formula	functional	remark	mass density ρ$_m$ [g/cc]	Young's modulus E [GPa]	mean cationic coordination number ⟨CN⟩	mean nearest-neighbour bond distance [angstrom]	per-atom formation energy [eV/atom]
amorphous Sn38Al34Zn28 oxide	r2SCAN+rVV10	a learned potential made the glass	5.341	125	4.97	1.969	-2.20
amorphous Hf39Al30Mg18Ti13 oxide	r2SCAN+rVV10	a learned potential made the glass	6.347	146	5.63	2.005	-3.41
amorphous 75In$_2$O$_3$–25Ga$_2$O$_3$ (mol%)	r2SCAN+rVV10	a learned potential made the glass	6.510	103	5.36	2.106	-1.82
amorphous 71.6In$_2$O$_3$–11.9Al$_2$O$_3$–16.5SiO$_2$ (mol%)	r2SCAN+rVV10	a learned potential made the glass	6.061	106	5.30	2.078	-2.08